{"formula": "diffusion of the O interstitial or interstitialcy along the Σ13 (31-40) twin boundary in WC-type TaN", "xc": "RPBE", "remark": "not checked against measurements", "energy of the defect at the boundary minus that of the same defect in bulk TaN [eV]": -3.36}